Calculated properties

reaction Ru(dmbd)(CO)3* → Ru(CO)3* + dmbd* on Al-terminated RuAl(100) precovered with 4.3 C2H5 per nm², 1.61 nm² cell, dmbd: 2,3-dimethylbutadiene by harmonic transition-state theory on RPBE//rev-vdW-DF2 (remark: a lower path may have been missed; DFT didn't follow the whole path; may be too fast, as any rise to the separated fragments isn't counted; the reactant is unbound in this method, so this means little) => base-10 logarithm of the forward reaction rate constant in s⁻¹ at 200 °C -15.6, base-10 logarithm of the forward reaction rate constant in s⁻¹ at 300 °C -10.6, base-10 logarithm of the forward reaction rate constant in s⁻¹ at 400 °C -7.0
gallium vacancy in the vicinity of the interface between a pseudomorphic Al0.5Ga0.5N layer and GaN(0001), 3.6 Å from interface 1 on the GaN side, GaN (0001) (Ga face) meets Al0.5Ga0.5N, 4 N bonded site, E_F − E_VBM(GaN) = 0, elemental reference α-Ga by HSE06 (remark: one site in one model; a hybrid's energy for a metal is a doubtful reference; not checked against measurements) => defect formation energy in charge state 0 7.83 eV, defect formation energy in charge state -1 9.22 eV, defect formation energy in charge state -2 11.03 eV, defect formation energy in charge state -3 13.24 eV
LaF3 (0001), ligand transfer F* + Al(CH3)2(OCH3) → OCH3* + AlF(CH3)2, which hands OCH3 to a top La atom (originally bonded to 9 F), 1.33 nm² surface cell by RPBE//r2SCAN+rVV10 (remark: not checked against measurements) => pre-reaction adsorption energy, negative for a bound state -0.89 eV
wurtzite AlN, cobalt on the aluminum site (Co_{Al}), net spin moment: 3 μB for charge -1, 2 μB for charge -2 by DD-r2SCAN (remark: such values missed their lab check) => vertical photoionisation energy for electron release from charge state -2 1.15 eV, E_em^vert (h⁺ capture, initial q = -2) 5.50 eV
amorphous gallium zinc oxide with an atomic Ga:Zn ratio of 1:1, Zn atom (bonded to 4 O; 3.89 Å from the defect) at an O vacancy (charge +2; the missing O was bonded to 2 Ga and 2 Zn; nearest metals Ga at 2.2 Å, Zn at 2.4 Å, Zn at 2.5 Å, Ga at 2.6 Å and Ga at 3.2 Å) by r2SCAN (remark: such values missed their lab check; a learned potential made the glass; the sign means little, as η is near 1) => electric quadrupole interaction constant C_Q(⁶⁷Zn) -21.7 MHz, quadrupolar asymmetry parameter η_Q 0.95
Co [Fm-3m, #225], silicon as a solute on the (111) face, Si adatom attached to the close-packed B-type step (triangular microfacet) of unreconstructed vicinal (332), terrace width 11.3 Å, one Si per 7.3 Å of step by RPBE on rescaled PBEsol geometries => local magnetic moment on Si 0.1 μB
the gas-phase protolysis Rh(Me-amd)(CO)2 + N2H4 → Rh(NH2NH)(CO)2 + HMe-amd, HMe-amd: N,N'-dimethylacetamidine, Me-amd: N,N'-dimethylacetamidinate by transition-state theory with Eckart tunneling on PBE0-D3(BJ)//ωB97X-D3(BJ) (remark: the same calculation in ωB97M-V missed its lab check on rates; overstated, as the saddle lies below the reactants) => log10(k_∞/cm³ molecule⁻¹ s⁻¹) at 100 °C -13.4, log10(k_∞/cm³ molecule⁻¹ s⁻¹) at 200 °C -12.5, log10(k_∞/cm³ molecule⁻¹ s⁻¹) at 300 °C -12.6, log10(k_∞/cm³ molecule⁻¹ s⁻¹) at 400 °C -12.9
fluorinated monoclinic HfO2(-111), with 18.3 F per nm², one impact of a neutral 75 eV Ar atom, incident along the normal, on a line that passes 1.14 Å from F 1.0 Å above the top and 1.30 Å from Hf 0.5 Å below the top, slab at 0 K, depths below the host's highest atom, negative above it by r2SCAN molecular dynamics (remark: one trajectory, not a mean) => ΔE_pot at 0.7 fs -0.02 eV, ΔE_pot at 4.1 fs 0.10 eV, ΔE_pot at 7.5 fs 1.31 eV, ΔE_pot at 11 fs 7.11 eV, ΔE_pot at 14.7 fs 12.14 eV, ΔE_pot at 18.8 fs 14.13 eV